Simulation summary

## Ba2Ag3GaSn4 (P-4m2), In substituting for Ag (4-fold site), 1 in 12
SG4 results
near-Fermi-level density of states (DOS, window half-width ≈ 0.4 eV): 0.380 states/eV per atom

## TaSe2H (R3m), sheet, 3 layers
HSE06+D3 results
cleavage energy E_cl: 0.34 J m⁻²

## tetragonal TiSc₄As₅(1 0 0) surface (I4/m, #87), t_film = 8.4 Å
HSE06 results
calculated energy band gap: 0.00 eV

## monoclinic ZrHf₂S₂Se₄ (C2/m, #12), 2D sheet, 2 layers thick
r2SCAN+D3(BJ) results
electron affinity χ: 5.12 eV

## tetragonal AlZn₄Au₃Sr₂ (P-4m2, #115)
PBEsol results
remark: doubtful: it relaxed to a cell whose proportions differ from the given one's by over 8%
near-Fermi-level density of states (DOS, window half-width ≈ 0.4 eV): 0.441 states/eV per atom

## RhCoPt2 (R-3m), (10-10) surface, 7.8 Å film
PBEsol results
surface formation energy: 2.36 J m⁻²

## w-boron nitride, As replacing N, 1 in every 36 substituted
LDA results
remark: doubtful: it includes the strain energy of another functional's geometry
substitution energy E_sub: 10.32 eV

## orthorhombic NiTaSi (Pnma, #62), neutral antisite Ni on the Ta sublattice, supercell of 24 atoms
HSE06 results
near-Fermi-level density of states (DOS, window half-width ≈ 0.4 eV): 0.351 states/eV per atom

## Mg2LaZn4 (I4/mmm), (100) surface, 3.5 Å film
HISS+SOC results
near-Fermi-level density of states (DOS, window half-width ≈ 0.2 eV): 0.684 states/eV per atom

## PdPt₃Hf₂, thin film exposing the (110) face, thickness ~7 Å, Ni replacing the outermost Pd atoms
PBEsol results
⟨d_NN⟩: 2.671 Å
z_max − z_min of the atomic positions: 4.707 Å
distance from a substituent to the closest unsubstituted atom of the slab: 2.573 Å

## HfZrTiN3 (P-6m2)
r2SCAN+SOC results
near-Fermi-level density of states (DOS, window half-width ≈ 0.4 eV): 0.278 states/eV per atom

## orthorhombic NbTa₄TiC₆ (Pmm2, #25), Hf replacing Ti, 1 in every 4 substituted
vdW-DF-cx results
near-Fermi-level density of states (DOS, window half-width ≈ 0.4 eV): 0.319 states/eV per atom

## Ag8In2Sn (C2/m), (100) surface, 14.3 Å film
r²SCAN results
surface formation energy: 0.89 J m⁻²

## orthorhombic In₂Pd (Fddd, #70)
vdW-DF3-opt2 results
near-Fermi-level density of states (DOS, window half-width ≈ 0.4 eV): 0.363 states/eV per atom

## L12 Pt₃Ti (Pm-3m, #221), Mo replacing Ti, 1 in every 8 substituted
HSE06 results
near-Fermi-level density of states (DOS, window half-width ≈ 0.4 eV): 0.295 states/eV per atom
spin polarization around the Fermi energy: 31.89 %
net spin magnetic moment per cell: 2.814 Bohr magnetons
largest on-site spin moment: 1.925 Bohr magnetons

## orthorhombic KGeNO(1 0 0) surface (Pca2₁, #29), t_film = 5.7 Å
LDA results
ionisation energy: 4.25 eV